Calculations on the reaction SiBrI3* → SiBrI2* + I* on Si-terminated TiSi(210) (axes b < c < a) with rev-vdW-DF2 (remark: not checked against measurements; an adsorbate has partly split) yield a reaction energy (each species adsorbed separately) of -0.84 eV.
With ωB97M-V//ωB97X-D3(BJ), we obtain for gaseous Si2Cl6 (name: hexachlorodisilane (HCDS)) a Si 3p share of the extra electron's orbital in the relaxed anion of 31 %, a Si 3s share of the extra electron's orbital in the relaxed anion of 30 %, a Cl 3p share of the extra electron's orbital in the relaxed anion of 28 %, a share of the extra electron's orbital in the relaxed anion that lies outside the free atoms' occupied shells of 8 % and a root-mean-square radius of the extra electron's orbital in the relaxed anion of 2.3 Å.
Calculations on CH$_3$Br* on Al/Sc-terminated Al$_3$Sc(111) with rev-vdW-DF2 (remark: this method missed its lab check) yield an adsorption energy (negative if bound) of -0.67 eV and a formation energy (against CH4(g), HBr(g) and H2(g)) of 0.09 eV.
With r2SCAN meta-GGA, we obtain for a Zn atom (bonded to 4 O; 3.21 Å from the defect) at an O vacancy (charge +2; the missing O was bonded to 4 Zn; nearest metals Zn at 1.7 Å, Zn at 2.1 Å, Zn at 2.9 Å, Zn at 2.9 Å and Zn at 3.0 Å) in amorphous In-Zn oxide (In:Zn = 1:5) (remark: such values missed their lab check; a learned potential made the glass) a quadrupole coupling C_Q of ⁶⁷Zn of 20.6 MHz and a field-gradient asymmetry η of 0.64.
With r2SCAN meta-GGA, we obtain for tetragonal (P42/nmc) HfO$_2$:Ba with Ba at a cation-site fraction of 9.38% and compensating V_O at an O-site fraction of 4.69% (unstressed, disorder represented by a single Hf$_{29}$Ba$_3$O$_{61}$ quasirandom cell) (remark: the same calculation in r2SCAN+rVV10 missed its lab check; the tetragonal cell is distorted, and is tetragonal only on average) a mean static permittivity (at fixed strain) of 33.5, a lowest principal static permittivity (at fixed strain) of 25.3, a middle principal static permittivity (at fixed strain) of 31.6 and a highest principal static permittivity (at fixed strain) of 43.8.
With ωB97M-V/SMD//B3LYP-D4 with 12 explicit outer waters, we obtain for the aqueous half-reaction [PtCl2(OH)2(H2O)2] + 2 H⁺ + 2 e⁻ ⇌ [PtCl2(H2O)2] + 2 H2O (remark: the method's mean absolute error on like measurements is 0.19 V) a standard reduction potential vs SHE of 1.15 V.
Calculations on Al,Gd-codoped polar orthorhombic (Pca2_1) HfO$_2$ with Al on 3.12% and Gd on 3.12% of the cation sites and compensating vacancies on 1.56% of the O sites (unstressed, disorder represented by a single Hf$_{30}$AlGdO$_{63}$ quasirandom cell) with HSE06 on r²SCAN+rVV10 geometries (remark: not checked against measurements; 4f levels left out) yield a calculated band gap (counting any defect levels) of 5.40 eV.
With r²SCAN+rVV10, we obtain for the band of the antisymmetric Al-F stretch of F bonded to two Al (mixed with the motion of the slab's own bonds; one mode per cell) on amorphous Al2O3 with 7.2 F per nm² (1.1 nm² cell) (remark: such values missed their lab check in r2SCAN+rVV10; one small patch, and a learned potential made the glass; less sure, as it couples to atoms that were held) a harmonic wavenumber of 579 cm-1.